Simulation summary

InGaZnO4 (amorphous), O atom (neighbours Ga at 1.79 Å (which has 4 O), Ga at 1.80 Å (4 O); 2.88 Å from the defect) at an O vacancy holding one H (charge -1; as H on metal; the missing O was bonded to 1 In, 1 Ga and 1 Zn; nearest metals Zn at 2.0 Å, In at 2.1 Å, Ga at 2.2 Å, Ga at 2.6 Å and Ga at 2.9 Å); DFT (r2SCAN) (remark: not checked against measurements; a learned potential made the glass; it may ionize in a larger cell; metals trap two of the electrons, and in HSE06 such forms are almost never as stable as charge +1; without the cell's charged background, about 0.2 eV higher per unit of positive charge; with the core hole its sign may differ); initial-state ΔBE(O 1s) vs. the O mean in the defect-free film: -0.58 eV; O 1s BE shift (initial state only, same atom, defective minus pristine): -0.64 eV
amorphous indium gallium zinc oxide with an atomic ratio of In:Ga:Zn = 10:1:1, O atom (bonded to 4 In; 3.92 Å from the defect) at an O vacancy holding one H (charge -1; as H on metal; the missing O was bonded to 3 In; nearest metals In at 2.1 Å, In at 2.2 Å, In at 2.4 Å, Ga at 2.9 Å and In at 3.5 Å); DFT (r2SCAN) (remark: not checked against measurements; a learned potential made the glass; it may ionize in a larger cell; metals trap two of the electrons, and in HSE06 such forms are almost never as stable as charge +1; includes a lasting rearrangement of the glass; without the cell's charged background, about 0.2 eV higher per unit of positive charge; with the core hole its sign may differ); initial-state ΔBE(O 1s) vs. the O mean in the defect-free film: 0.04 eV; O 1s BE shift (initial state only, same atom, defective minus pristine): -0.39 eV
amorphous In-Ga-Zn oxide (In:Ga:Zn = 2:2:1), O atom (bonded to 2 In, 1 Ga and 1 Zn; to 1 In, 1 Ga and 1 Zn without the defect; 2.55 Å from the defect) at interstitial H (charge -1; as H on metal; nearest metals In at 1.9 Å, In at 2.0 Å, Zn at 2.5 Å, Ga at 2.7 Å and Zn at 3.1 Å); DFT (r2SCAN) (remark: not checked against measurements; a learned potential made the glass; usually not the lowest form at this charge; includes a lasting rearrangement of the glass; without the cell's charged background, about 0.2 eV higher per unit of positive charge; with the core hole its sign may differ); initial-state ΔBE(O 1s) vs. the O mean in the defect-free film: -0.26 eV; O 1s BE shift (initial state only, same atom, defective minus pristine): 0.02 eV
amorphous In-Ga-Zn oxide (In:Ga:Zn = 4:2:3), O atom (bonded to 1 In and 2 Zn; 3.91 Å from the defect) at an O vacancy holding one H (charge +1; as H on metal; the missing O was bonded to 2 In and 2 Zn; nearest metals In at 2.0 Å, Zn at 2.2 Å, In at 2.3 Å, Zn at 2.6 Å and In at 3.4 Å); DFT (r2SCAN) (remark: not checked against measurements; a learned potential made the glass; without the cell's charged background, about 0.2 eV higher per unit of positive charge; with the core hole its sign may differ); initial-state ΔBE(O 1s) vs. the O mean in the defect-free film: -0.30 eV; O 1s BE shift (initial state only, same atom, defective minus pristine): 0.04 eV
Ga-Zn-O in the amorphous phase (Ga:Zn at. ratio 1:1), O atom (bonded to 2 Ga and 1 Zn; 3.86 Å from the defect) at interstitial H (charge +1; as a hydroxyl; nearest metals Ga at 2.3 Å, Zn at 2.3 Å, Ga at 2.4 Å, Ga at 2.6 Å and Zn at 2.8 Å); DFT (r2SCAN) (remark: not checked against measurements; a learned potential made the glass; without the cell's charged background, about 0.2 eV higher per unit of positive charge; with the core hole its sign may differ); initial-state ΔBE(O 1s) vs. the O mean in the defect-free film: -0.04 eV; O 1s BE shift (initial state only, same atom, defective minus pristine): 0.23 eV
amorphous indium gallium zinc oxide with an atomic ratio of In:Ga:Zn = 1:1:4, O atom (bonded to 1 In, 1 Ga and 1 Zn; 3.14 Å from the defect) at interstitial H (charge -1; as a hydroxyl; nearest metals Zn at 2.4 Å, Zn at 2.6 Å, Zn at 2.6 Å, Ga at 2.7 Å and In at 2.7 Å); DFT (r2SCAN) (remark: not checked against measurements; a learned potential made the glass; the structure isn't a minimum in HSE06; it may ionize in a larger cell; metals trap two of the electrons, and in HSE06 such forms are almost never as stable as charge +1; without the cell's charged background, about 0.2 eV higher per unit of positive charge; with the core hole its sign may differ); initial-state ΔBE(O 1s) vs. the O mean in the defect-free film: 0.12 eV; O 1s BE shift (initial state only, same atom, defective minus pristine): 0.03 eV
amorphous In-Zn oxide (In:Zn = 1:5), O atom (bonded to 4 Zn; 2.97 Å from the defect) at an O vacancy holding one H (charge -1; as H on metal; the missing O was bonded to 4 Zn; nearest metals Zn at 1.8 Å, Zn at 1.9 Å, Zn at 2.4 Å, Zn at 2.6 Å and Zn at 3.2 Å); DFT (r2SCAN) (remark: not checked against measurements; a learned potential made the glass; it may ionize in a larger cell; metals trap two of the electrons, and in HSE06 such forms are almost never as stable as charge +1; without the cell's charged background, about 0.2 eV higher per unit of positive charge; with the core hole its sign may differ); initial-state ΔBE(O 1s) vs. the O mean in the defect-free film: 0.03 eV; O 1s BE shift (initial state only, same atom, defective minus pristine): 0.02 eV
amorphous indium gallium zinc oxide with an atomic ratio of In:Ga:Zn = 1:1:2, O atom (bonded to 1 In and 2 Zn; 3.98 Å from the defect) at interstitial H (charge -1; as a hydroxyl; nearest metals Ga at 2.5 Å, In at 2.7 Å, Ga at 2.8 Å, In at 3.0 Å and Zn at 3.1 Å); DFT (r2SCAN) (remark: not checked against measurements; a learned potential made the glass; the structure isn't a minimum in HSE06; metals trap two of the electrons, and in HSE06 such forms are almost never as stable as charge +1; includes a lasting rearrangement of the glass; without the cell's charged background, about 0.2 eV higher per unit of positive charge; with the core hole its sign may differ); initial-state ΔBE(O 1s) vs. the O mean in the defect-free film: -0.36 eV; O 1s BE shift (initial state only, same atom, defective minus pristine): -0.25 eV
amorphous indium gallium zinc oxide with an atomic ratio of In:Ga:Zn = 1:3:2, O atom (bonded to 1 In, 1 Ga and 1 Zn; 3.92 Å from the defect) at interstitial H (charge -1; as H on metal; nearest metals Zn at 1.8 Å, In at 1.8 Å, Ga at 2.6 Å, Zn at 2.9 Å and Zn at 3.0 Å); DFT (r2SCAN) (remark: not checked against measurements; a learned potential made the glass; usually not the lowest form at this charge; without the cell's charged background, about 0.2 eV higher per unit of positive charge; with the core hole its sign may differ); initial-state ΔBE(O 1s) vs. the O mean in the defect-free film: -0.61 eV; O 1s BE shift (initial state only, same atom, defective minus pristine): -0.25 eV
amorphous indium gallium zinc oxide with an atomic ratio of In:Ga:Zn = 1:2:1, O atom (bonded to 1 In and 2 Ga; 3.19 Å from the defect) at interstitial H (charge -1; as a hydroxyl; nearest metals Ga at 2.4 Å, In at 2.5 Å, Ga at 2.8 Å, Ga at 2.9 Å and In at 3.0 Å); DFT (r2SCAN) (remark: not checked against measurements; a learned potential made the glass; it may ionize in a larger cell; metals trap two of the electrons, and in HSE06 such forms are almost never as stable as charge +1; includes a lasting rearrangement of the glass; without the cell's charged background, about 0.2 eV higher per unit of positive charge; with the core hole its sign may differ); initial-state ΔBE(O 1s) vs. the O mean in the defect-free film: 0.25 eV; O 1s BE shift (initial state only, same atom, defective minus pristine): 0.04 eV
amorphous indium gallium zinc oxide with an atomic ratio of In:Ga:Zn = 2:1:1, O atom (bonded to 3 In and 1 Ga; to 2 In and 1 Ga without the defect; 2.70 Å from the defect) at an O vacancy (charge 0; the missing O was bonded to 3 In and 1 Ga; nearest metals In at 1.5 Å, In at 1.9 Å, Ga at 2.4 Å, In at 2.8 Å and Zn at 3.2 Å); DFT (r2SCAN) (remark: not checked against measurements; a learned potential made the glass; includes a lasting rearrangement of the glass; with the core hole its sign may differ); initial-state ΔBE(O 1s) vs. the O mean in the defect-free film: 0.00 eV; O 1s BE shift (initial state only, same atom, defective minus pristine): 0.30 eV
Ga-Zn-O in the amorphous phase (Ga:Zn at. ratio 1:5), O atom (bonded to 1 Ga and 2 Zn; 3.00 Å from the defect) at an O vacancy holding one H (charge +1; as H on metal; the missing O was bonded to 1 Ga and 3 Zn; nearest metals Zn at 1.5 Å, Zn at 2.1 Å, Zn at 2.1 Å, Ga at 2.4 Å and Zn at 3.4 Å); DFT (r2SCAN) (remark: not checked against measurements; a learned potential made the glass; without the cell's charged background, about 0.2 eV higher per unit of positive charge; with the core hole its sign may differ); initial-state ΔBE(O 1s) vs. the O mean in the defect-free film: -0.29 eV; O 1s BE shift (initial state only, same atom, defective minus pristine): -0.09 eV